BaZrIr in #129 was studied in r²SCAN, where its interband part of Im ε(ω) at a photon energy of 0.5 eV equals 22, its interband part of Im ε(ω) at a photon energy of 0.75 eV equals 19, its interband part of Im ε(ω) at a photon energy of 1 eV equals 21, its interband part of Im ε(ω) at a photon energy of 1.25 eV equals 21, its interband part of Im ε(ω) at a photon energy of 1.5 eV equals 19 and its interband part of Im ε(ω) at a photon energy of 2 eV equals 9.1. Within r²SCAN, Ir5Ga2Si in #55 is found to have an interband part of Im ε(ω) at a photon energy of 3 eV of 17 and an interband part of Im ε(ω) at a photon energy of 5 eV of 8.6. Within r²SCAN, HfNiIrPt in #47 is found to have an interband part of Im ε(ω) at a photon energy of 0.5 eV of 16, an interband part of Im ε(ω) at a photon energy of 0.75 eV of 21, an interband part of Im ε(ω) at a photon energy of 1 eV of 27, an interband part of Im ε(ω) at a photon energy of 1.25 eV of 27, an interband part of Im ε(ω) at a photon energy of 1.5 eV of 23 and an interband part of Im ε(ω) at a photon energy of 2 eV of 24. Within r²SCAN, TiMoP2 in #44 is found to have an interband part of Im ε(ω) at a photon energy of 0.5 eV of 45, an interband part of Im ε(ω) at a photon energy of 0.75 eV of 30, an interband part of Im ε(ω) at a photon energy of 1 eV of 26, an interband part of Im ε(ω) at a photon energy of 1.25 eV of 19, an interband part of Im ε(ω) at a photon energy of 1.5 eV of 19 and an interband part of Im ε(ω) at a photon energy of 2 eV of 27. LaIrP2 in R-3m was studied in r²SCAN, where its interband part of Im ε(ω) at a photon energy of 0.5 eV equals 8.2, its interband part of Im ε(ω) at a photon energy of 0.75 eV equals 16, its interband part of Im ε(ω) at a photon energy of 1 eV equals 22, its interband part of Im ε(ω) at a photon energy of 1.25 eV equals 18, its interband part of Im ε(ω) at a photon energy of 1.5 eV equals 24 and its interband part of Im ε(ω) at a photon energy of 2 eV equals 19. Within r²SCAN, La2Pd9Al16 in #71 is found to have an interband part of Im ε(ω) at a photon energy of 3 eV of 13 and an interband part of Im ε(ω) at a photon energy of 5 eV of 6.5. Within r²SCAN, Sc4AsSe3 in #65 is found to have an interband part of Im ε(ω) at a photon energy of 3 eV of 4.8 and an interband part of Im ε(ω) at a photon energy of 5 eV of 9.4. Ca3Ni4Ga7 in #12 was studied in r²SCAN, where its interband part of Im ε(ω) at a photon energy of 3 eV equals 10 and its interband part of Im ε(ω) at a photon energy of 5 eV equals 6.4. Within r²SCAN, Nb2CAs MAX phase is found to have an interband part of Im ε(ω) at a photon energy of 3 eV of 15 and an interband part of Im ε(ω) at a photon energy of 5 eV of 11. LaMgPd2Zn2 in #164 was studied in r²SCAN, where its interband part of Im ε(ω) at a photon energy of 0.5 eV equals 64, its interband part of Im ε(ω) at a photon energy of 0.75 eV equals 50, its interband part of Im ε(ω) at a photon energy of 1 eV equals 43, its interband part of Im ε(ω) at a photon energy of 1.25 eV equals 28, its interband part of Im ε(ω) at a photon energy of 1.5 eV equals 26 and its interband part of Im ε(ω) at a photon energy of 2 eV equals 11. LaMgNiZn2 in #44 was studied in r²SCAN, where its interband part of Im ε(ω) at a photon energy of 0.5 eV equals 83, its interband part of Im ε(ω) at a photon energy of 0.75 eV equals 55, its interband part of Im ε(ω) at a photon energy of 1 eV equals 38, its interband part of Im ε(ω) at a photon energy of 1.25 eV equals 28, its interband part of Im ε(ω) at a photon energy of 1.5 eV equals 17 and its interband part of Im ε(ω) at a photon energy of 2 eV equals 18. Within r²SCAN, La3NiGa in #12 is found to have an interband part of Im ε(ω) at a photon energy of 0.5 eV of 84, an interband part of Im ε(ω) at a photon energy of 0.75 eV of 57, an interband part of Im ε(ω) at a photon energy of 1 eV of 40, an interband part of Im ε(ω) at a photon energy of 1.25 eV of 33, an interband part of Im ε(ω) at a photon energy of 1.5 eV of 30 and an interband part of Im ε(ω) at a photon energy of 2 eV of 25.